Compound; Space group; Method; Remark; Result
Zn7S3Te4; Imm2; MACE-MPA-0 (machine-learned potential); -; "GH 21.61 GPa; modulus of elasticity (Hill average) 56.07 GPa; Poisson's ratio (Voigt–Reuss–Hill average) 0.297; aggregate compressional wave velocity VP 3.890 km/s; S-wave velocity of the polycrystalline material 2.089 km/s; Debye temperature derived from elastic moduli 235.9 K"
Ga5N2PAs2; R3m, No. 160; r²SCAN; -; "GH 48.52 GPa; modulus of elasticity (Hill average) 124.7 GPa; elastic stiffness coefficient c11 154.0 GPa; elastic stiffness coefficient c12 71.20 GPa; elastic stiffness coefficient c13 52.19 GPa; elastic stiffness coefficient c33 215.1 GPa"
HfTi5N5; C2/m, No. 12; GFN1-xTB (tight binding); -; "GH 97.31 GPa; modulus of elasticity (Hill average) 253.4 GPa; Poisson's ratio (Voigt–Reuss–Hill average) 0.302"
Cs2SeTe2; Cmc21, No. 36; MACE-MPA-0 (machine-learned potential); doubtful: it relaxed to a cell whose proportions differ from the given one's by over 8%; "GH 4.46 GPa; modulus of elasticity (Hill average) 11.61 GPa; Γ-point frequency of the computational cell's topmost phonon branch 200.1 cm-1; Poisson's ratio (Voigt–Reuss–Hill average) 0.301; aggregate compressional wave velocity VP 1.938 km/s; S-wave velocity of the polycrystalline material 1.033 km/s"
CoPd2; C2/m, No. 12; MEAM (force field); -; "GH 78.61 GPa; modulus of elasticity (Hill average) 213.0 GPa; Poisson's ratio (Voigt–Reuss–Hill average) 0.355; aggregate compressional wave velocity VP 5.614 km/s; S-wave velocity of the polycrystalline material 2.664 km/s; Debye temperature derived from elastic moduli 374.0 K"
Ba3EuH4Cl4; I4mm, No. 107; GGA-PBEsol; -; "GH 20.20 GPa; modulus of elasticity (Hill average) 51.57 GPa; Γ-point frequency of the computational cell's topmost phonon branch 911.3 cm-1; maximum local spin moment 6.750 Bohr magnetons; ΔE_mix vs. P4/nmm EuHCl and P4/nmm BaHCl 16.64 meV/atom; Poisson's ratio (Voigt–Reuss–Hill average) 0.277"
W2MoVO8; Cmmm, No. 65; PET-OMat-S (machine-learned potential); doubtful: it relaxed to a cell whose proportions differ from the given one's by over 8%; "GH 84.15 GPa; modulus of elasticity (Hill average) 222.4 GPa; Poisson's ratio (Voigt–Reuss–Hill average) 0.322; aggregate compressional wave velocity VP 6.550 km/s; S-wave velocity of the polycrystalline material 3.359 km/s; Debye temperature derived from elastic moduli 490.3 K"
MoRh3Al2; P4/mmm; MACE-MPA-0 (machine-learned potential); -; "GH 120.1 GPa; modulus of elasticity (Hill average) 306.6 GPa; elastic stiffness coefficient c11 407.4 GPa; elastic stiffness coefficient c12 128.1 GPa; elastic stiffness coefficient c13 167.0 GPa; elastic stiffness coefficient c33 324.6 GPa"
RbNaCdTe2; Cccm, No. 66; SevenNet-0 (machine-learned potential); -; "GH 4.82 GPa; modulus of elasticity (Hill average) 12.57 GPa; Poisson's ratio (Voigt–Reuss–Hill average) 0.303; aggregate compressional wave velocity VP 2.014 km/s; S-wave velocity of the polycrystalline material 1.071 km/s; Debye temperature derived from elastic moduli 106.3 K"
Fe2CuAl2Ga; I4/mmm, No. 139; SevenNet-0 (machine-learned potential); -; "GH 33.31 GPa; modulus of elasticity (Hill average) 92.31 GPa; Γ-point frequency of the computational cell's topmost phonon branch 315.6 cm-1; Poisson's ratio (Voigt–Reuss–Hill average) 0.385; aggregate compressional wave velocity VP 5.150 km/s; S-wave velocity of the polycrystalline material 2.224 km/s"
Sn2Ge3Te5; R3m, No. 160; LDA; -; "GH 30.35 GPa; modulus of elasticity (Hill average) 73.84 GPa; elastic stiffness coefficient c11 99.33 GPa; elastic stiffness coefficient c12 19.56 GPa"
Zr3Hf2TiGeSi2; Amm2, No. 38; PET-MAD-S 1.6 (machine-learned potential); -; "GH 65.80 GPa; modulus of elasticity (Hill average) 166.8 GPa; Γ-point frequency of the computational cell's topmost phonon branch 320.3 cm-1; ΔE_mix vs. P-62m Zr3Ti3GeSi2 and P-62m Zr3Hf3GeSi2 2.449 meV/atom; Poisson's ratio (Voigt–Reuss–Hill average) 0.267; aggregate compressional wave velocity VP 5.147 km/s"
Ba3MoO6; R-3; r²SCAN; -; "GH 22.03 GPa; modulus of elasticity (Hill average) 60.93 GPa; elastic stiffness coefficient c11 127.8 GPa; elastic stiffness coefficient c12 65.24 GPa; elastic stiffness coefficient c13 70.95 GPa; elastic stiffness coefficient c33 113.5 GPa"
Mg4Zr4ZnCd; Cmmm, No. 65; MACE-MPA-0 (machine-learned potential); -; "GH 28.20 GPa; modulus of elasticity (Hill average) 73.46 GPa; Γ-point frequency of the computational cell's topmost phonon branch 238.6 cm-1; ΔE_mix vs. I4/mmm Mg2Zr2Zn and I4/mmm Mg2Zr2Cd 14.31 meV/atom; Poisson's ratio (Voigt–Reuss–Hill average) 0.302; aggregate compressional wave velocity VP 4.462 km/s"
Hg2ZnTe3; I-4m2, No. 119; Stillinger-Weber (force field); -; "GH 15.85 GPa; modulus of elasticity (Hill average) 42.62 GPa; elastic stiffness coefficient c11 72.33 GPa; elastic stiffness coefficient c12 29.74 GPa; elastic stiffness coefficient c13 36.44 GPa; elastic stiffness coefficient c33 61.08 GPa"
Fe2Pt2PdNi; Cm, No. 8; EAM (force field); -; "GH 53.39 GPa; modulus of elasticity (Hill average) 147.2 GPa; Poisson's ratio (Voigt–Reuss–Hill average) 0.378; aggregate compressional wave velocity VP 4.357 km/s; S-wave velocity of the polycrystalline material 1.927 km/s; Debye temperature derived from elastic moduli 276.6 K"
Ag4Pt5; I4/mmm, No. 139; PET-OMAD-S (machine-learned potential); -; "GH 53.23 GPa; modulus of elasticity (Hill average) 146.2 GPa; elastic stiffness coefficient c11 289.4 GPa; elastic stiffness coefficient c12 126.8 GPa; elastic stiffness coefficient c13 161.9 GPa; elastic stiffness coefficient c33 244.3 GPa"
ScTiIr; P-62m, No. 189; PET-MAD-S 1.6 (machine-learned potential); -; "GH 26.87 GPa; modulus of elasticity (Hill average) 74.89 GPa; elastic stiffness coefficient c11 145.1 GPa; elastic stiffness coefficient c12 115.9 GPa; elastic stiffness coefficient c13 92.69 GPa; elastic stiffness coefficient c33 163.8 GPa"
SrCaMg6; P4/mmm, No. 123; PET-OMat-S (machine-learned potential); -; "GH 13.57 GPa; modulus of elasticity (Hill average) 35.15 GPa; Γ-point frequency of the computational cell's topmost phonon branch 217.4 cm-1; Poisson's ratio (Voigt–Reuss–Hill average) 0.295; aggregate compressional wave velocity VP 4.717 km/s; S-wave velocity of the polycrystalline material 2.542 km/s"
MnPdCo3Ni3; Pm, No. 6; PET-OMat-S (machine-learned potential); -; "GH 70.66 GPa; modulus of elasticity (Hill average) 186.2 GPa; Γ-point frequency of the computational cell's topmost phonon branch 275.7 cm-1; ΔE_mix vs. P-6m2 MnPdNi6 and P-6m2 MnPdCo6 0.068 meV/atom; Poisson's ratio (Voigt–Reuss–Hill average) 0.317; aggregate compressional wave velocity VP 5.379 km/s"
AgCu6; Immm, No. 71; EAM (force field); -; "GH 39.68 GPa; modulus of elasticity (Hill average) 108.4 GPa; Poisson's ratio (Voigt–Reuss–Hill average) 0.366; aggregate compressional wave velocity VP 4.535 km/s; S-wave velocity of the polycrystalline material 2.083 km/s; Debye temperature derived from elastic moduli 299.6 K"
B2Al3N5; Imm2, No. 44; PET-OMat-S (machine-learned potential); -; "GH 156.3 GPa; modulus of elasticity (Hill average) 384.4 GPa; Poisson's ratio (Voigt–Reuss–Hill average) 0.230; calculated Vickers hardness (empirical relation) 23.60 GPa; aggregate compressional wave velocity VP 11.60 km/s; S-wave velocity of the polycrystalline material 6.872 km/s"
LaBi2Sn3O6Br3; Cm; MACE-MPA-0 (machine-learned potential); -; "GH 21.25 GPa; modulus of elasticity (Hill average) 54.52 GPa; Γ-point frequency of the computational cell's topmost phonon branch 473.5 cm-1; ΔE_mix vs. Fmm2 LaSnO2Br and Fmm2 BiSnO2Br -5.916 meV/atom; Poisson's ratio (Voigt–Reuss–Hill average) 0.283; aggregate compressional wave velocity VP 3.255 km/s"
Pb4SeTe3; Cmmm, No. 65; r²SCAN; -; "GH 26.76 GPa; modulus of elasticity (Hill average) 66.77 GPa; Poisson's ratio (Voigt–Reuss–Hill average) 0.247; aggregate compressional wave velocity VP 3.159 km/s; S-wave velocity of the polycrystalline material 1.830 km/s; Debye temperature derived from elastic moduli 187.5 K"